DFT results

alpha-Li2O(110) surface, slab thickness = 11.3 Å
functional: HSE06
calculated energy gap: 4.77 eV
experiment: bulk Li2O (Fm-3m): band gap 8.0 eV (single crystal)

1T-ZrTe2, Pd substituting for Zr (Pd(Zr)), 1 of 9 replaced
functional: r²SCAN+SOC
average DOS within approximately ±0.4 eV of the Fermi level: 0.321 states/eV per atom

Ba2GeTe4 (space group P2_1/m)
functional: PBEsol
v_t (polycrystal): 1.347 km s⁻¹
θ_D from elastic constants: 135.6 K

A15 V3Au (space group Pm-3n), Cr substituting for vanadium (Cr(V)), 1 of 24 replaced
functional: LDA
remark: doubtful
net magnetic moment of the simulation cell (spin only): 1.029 μB

Sc5S6 (space group C2/m)
functional: r2SCAN
lattice parameter along the a axis: 6.359 Å
cell parameter along the b axis: 11.00 Å
length of lattice vector c: 6.354 Å

Fe2Ni5 (space group C2/c)
functional: HSE06
remark: doubtful: it includes the strain energy of another functional's geometry
E_f: -0.14 eV/atom

NbAs2 (space group C2/m), Co substituting for As (8-fold site), 1 in 24
functional: r2SCAN
lattice parameter along the a axis: 9.335 Å
cell parameter along the b axis: 3.413 Å
length of lattice vector c: 7.837 Å
mean dopant-site bond length (CN = 8): 2.747 Å
volumetric strain based on volume per atom: -0.583 %

KICl2(001) surface (space group C2/c), slab thickness = 17.3 Å
functional: HSE06
IP: 7.00 eV